First-principles data

GeNbNi (I4/mmm), (001)-oriented surface, 19.3 Å film by r²SCAN -> near-Fermi-level density of states (DOS, window half-width ≈ 0.2 eV) 0.646 states/eV per atom
As₂HfS₂Zr (Imm2), (100)-oriented surface, 5.3 Å film by PBEsol (remark: doubtful) -> near-Fermi-level density of states (DOS, window half-width ≈ 0.2 eV) 0.331 states/eV per atom
CuSb₂U (P4/nmm), (100)-oriented surface, 4.3 Å film by optB86b-vdW+SOC -> near-Fermi-level density of states (DOS, window half-width ≈ 0.2 eV) 1.816 states/eV per atom, maximum local spin moment 1.386 μ_B, largest magnitude of the atomic orbital moment μL 2.535 μ_B
Cu₃Ge₂Sr (C2/m), (110)-oriented surface, 3.9 Å film by PBEsol -> near-Fermi-level density of states (DOS, window half-width ≈ 0.2 eV) 0.614 states/eV per atom